Calculated properties

Calculations on electron transport in CaMg(PO4)F (space group C2/c, monoclinic) with r2SCAN + spin-orbit coupling yield a highest power factor over relaxation time (300 K) of 3.0 ×10¹⁰ W/(m K² s), a highest power factor over relaxation time (600 K) of 8.2 ×10¹⁰ W/(m K² s) and a highest power factor over relaxation time (900 K) of 15 ×10¹⁰ W/(m K² s).
Calculations on holes in BaLaCuTe2Se (space group Cmcm) with r2SCAN + spin-orbit coupling (remark: The undoped crystal's own electrons and holes change the coefficient by 10 μV/K or more up to 10¹⁸ per cm³ at 900 K, and the second set's often at heavier doping and lower temperature too. Those values hang on the gap, and on giving electrons and holes the same relaxation time. r2SCAN usually makes a gap too narrow. HSE06 gives these bands a gap of 1.22 eV) yield a highest power factor over relaxation time (300 K) of 5.5 ×10¹⁰ W/(m K² s), a highest power factor over relaxation time (600 K) of 15 ×10¹⁰ W/(m K² s) and a highest power factor over relaxation time (900 K) of 24 ×10¹⁰ W/(m K² s).
With HSE06 + spin-orbit coupling, we obtain for electrons in V2Mo2O11 (space group R-3m) a highest power factor over relaxation time (300 K) of 12 ×10¹⁰ W/(m K² s), a highest power factor over relaxation time (600 K) of 38 ×10¹⁰ W/(m K² s) and a highest power factor over relaxation time (900 K) of 58 ×10¹⁰ W/(m K² s).
With r2SCAN + spin-orbit coupling, we obtain for electron transport in marcasite-type iron diselenide (space group Pnnm, orthorhombic) (remark: The undoped crystal's own electrons and holes change the coefficient by 10 μV/K or more up to 10¹⁸ per cm³ at 600 K and up to 10¹⁹ at 900 K, and the second set's often at heavier doping and lower temperature too. Those values hang on the gap, and on giving electrons and holes the same relaxation time. r2SCAN usually makes a gap too narrow) a highest power factor over relaxation time (300 K) of 22 ×10¹⁰ W/(m K² s), a highest power factor over relaxation time (600 K) of 74 ×10¹⁰ W/(m K² s) and a highest power factor over relaxation time (900 K) of 110 ×10¹⁰ W/(m K² s).